DFT results

## a-SiO2 (4.1 OH/nm²), band of the symmetric Si-Cl stretch of Cl bonded to Si (one mode per cell) at the reacting site after the step O-H* + SiHCl3 → O-SiHCl2* + HCl, lateral cell size 1.5 nm²
r²SCAN+rVV10 results
remark: one small patch, and a learned potential made the glass; the product may have lower forms
⟨d⟩ of the stretching bonds: 2.050 Å
longitudinal Cartesian force constant between the bonded atoms: 14.4 eV/Å²